First-principles data

crystal; space group; case; method; remark; result
Sr₂InAlS₅; Cmc2₁; (1 0 0) face, terminated by Sr₂InAlS₅ over Sr₂InAlS₅; DFT-r2SCAN; -; "filled surface states above valence top 0.44 eV; tensile surface stress averaged over directions -0.2 N/m"
Bi2Mo3O12; P21/c; -; r2SCAN with HSE06 band edges; -; "p type limit above valence band 1.83 eV; n type limit below conduction band 0.73 eV"
cubic Ag2O; Pn-3m; Ag vacancy, in equilibrium with the phases into which the crystal would decompose; r2SCAN with HSE06 band edges; further charges may be stable; formation energy with Fermi level in mid gap 1.05 eV
PbCrO(BO₃); Pnma; (1 0 1) face, terminated by O over B, Pb, 2 O, Pb and O, from the bulk band edges; DFT-HSE06; -; ionization potential 6.56 eV
gallium monoarsenide; -; H-O pair (Hᵢ–O_As); DFT-HSE06; the host may rearrange around O_As(-1); binding energy (positive if they attract) (Fermi level at the conduction band's bottom) 1.15 eV
bismuth indate; C2/c; (1 1 1) face, terminated by half a layer of O over Bi; DFT-r2SCAN; -; surface energy 0.75 J/m²
CoNbO₄; C2/m; (1 0 0) face, terminated by O over Nb; r2SCAN+U; -; surface energy 1.52 J/m²
MnFeGe; P3̄m1; -; DFT-r2SCAN; -; net magnetic moment 0.56 μB per atom
ScSe₂; C2/m; H at an interstitial site, under the most favorable growth conditions for the defect; r2SCAN with HSE06 band edges; -; "formation energy with Fermi level at valence band top (charge +1) 0.90 eV; formation energy with Fermi level at valence band top (charge 0) 1.78 eV"
W2MoSe6; P-6m2; F on Se's site, site 2g at 0 0 0.08, in the growth that favours it most; r2SCAN+rVV10 with HSE06 band edges; further charges may be stable; formation energy with Fermi level in mid gap 1.67 eV
ordered BeSnAs₁.₅P₀.₅; C2; O at the As position, 4c site (0.25, 0.74, 0.7); r2SCAN with HSE06 band edges; further charges may be stable; emission width at 300 K (hole capture at charge -2) 0.22 eV
calcium magnesium diphosphate; P1̄; Ca monovacancy; DFT-HSE06; further charges may be stable; "transition level above valence band (+2/0) 0.70 eV; transition level below conduction band (+2/0) 6.51 eV; transition level above valence band (0/-1) 0.99 eV; transition level below conduction band (0/-1) 6.23 eV; transition level above valence band (-1/-2) 1.25 eV; transition level below conduction band (-1/-2) 5.97 eV"